Task: estimate the r²SCAN result for Ca3NiSn4 in Pmmn.
Answer: reflectance (λ = 450 nm) 52 %, reflectance (λ = 550 nm) 50 %, reflectance (λ = 633 nm) 48 % and reflectance (λ = 650 nm) 49 %

Q: What does r²SCAN give for Ag₄Zn in I4/mmm, tetragonal?
A: The reflectance (λ = 450 nm) is 86 %, the reflectance (λ = 550 nm) is 93 %, the reflectance (λ = 633 nm) is 93 % and the reflectance (λ = 650 nm) is 93 %.

Task: estimate the r²SCAN result for La5Ag4Au in P4/mmm.
Answer: reflectance (λ = 450 nm) 46 %, reflectance (λ = 550 nm) 58 %, reflectance (λ = 633 nm) 51 % and reflectance (λ = 650 nm) 52 %

Task: estimate the r²SCAN result for Hf₈MnCo₂ in C2/m, monoclinic.
Answer: reflectance (λ = 450 nm) 55 %, reflectance (λ = 550 nm) 54 %, reflectance (λ = 633 nm) 55 % and reflectance (λ = 650 nm) 55 %

Task: estimate the r²SCAN result for YRu₂As₂ in I4/mmm, tetragonal.
Answer: reflectance (λ = 450 nm) 44 %, reflectance (λ = 550 nm) 41 %, reflectance (λ = 633 nm) 49 % and reflectance (λ = 650 nm) 49 %

Task: estimate the r²SCAN result for NbVB3 in Cmcm.
Answer: reflectance (λ = 450 nm) 50 %, reflectance (λ = 550 nm) 56 %, reflectance (λ = 633 nm) 57 % and reflectance (λ = 650 nm) 58 %

Q: What does r²SCAN give for SrPdSn₄ in Cmcm, orthorhombic?
A: The reflectance (λ = 450 nm) is 65 %, the reflectance (λ = 550 nm) is 66 %, the reflectance (λ = 633 nm) is 72 % and the reflectance (λ = 650 nm) is 72 %.

Task: estimate the r²SCAN result for YFePd₆ in P4/mmm, tetragonal.
Answer: reflectance (λ = 450 nm) 58 %, reflectance (λ = 550 nm) 52 %, reflectance (λ = 633 nm) 50 % and reflectance (λ = 650 nm) 51 %

Q: What does r²SCAN give for YAgAs₂ in Pnma, orthorhombic?
A: The reflectance (λ = 450 nm) is 48 %, the reflectance (λ = 550 nm) is 51 %, the reflectance (λ = 633 nm) is 49 % and the reflectance (λ = 650 nm) is 49 %.

Q: What does r²SCAN give for TiW₄Si₁₀ in I4/mmm, tetragonal?
A: The reflectance (λ = 450 nm) is 49 %, the reflectance (λ = 550 nm) is 45 %, the reflectance (λ = 633 nm) is 43 % and the reflectance (λ = 650 nm) is 43 %.

Q: What does r²SCAN give for Sc₂PtAg in P4/mmm, tetragonal?
A: The reflectance (λ = 450 nm) is 23 %, the reflectance (λ = 550 nm) is 41 %, the reflectance (λ = 633 nm) is 54 % and the reflectance (λ = 650 nm) is 56 %.

Q: What does r2SCAN+rVV10 give for TiSeS in R3m, rhombohedral?
A: The reflectance (λ = 450 nm) is 26 %, the reflectance (λ = 550 nm) is 34 %, the reflectance (λ = 633 nm) is 50 % and the reflectance (λ = 650 nm) is 52 %.

Q: What does r²SCAN give for ZrTaC₂ in P4/mmm, tetragonal?
A: The reflectance (λ = 450 nm) is 34 %, the reflectance (λ = 550 nm) is 26 %, the reflectance (λ = 633 nm) is 27 % and the reflectance (λ = 650 nm) is 28 %.

Q: What does r²SCAN give for Ta₁₄NbSn in Cmmm, orthorhombic?
A: The reflectance (λ = 450 nm) is 45 %, the reflectance (λ = 550 nm) is 49 %, the reflectance (λ = 633 nm) is 57 % and the reflectance (λ = 650 nm) is 58 %.

Task: estimate the r²SCAN result for HfTcRhSn in F4̄3m, cubic.
Answer: reflectance (λ = 450 nm) 50 %, reflectance (λ = 550 nm) 51 %, reflectance (λ = 633 nm) 53 % and reflectance (λ = 650 nm) 53 %

Task: estimate the r²SCAN result for Tb₂Au₂In in P4/mbm, tetragonal.
Answer: reflectance (λ = 450 nm) 48 %, reflectance (λ = 550 nm) 45 %, reflectance (λ = 633 nm) 63 % and reflectance (λ = 650 nm) 64 %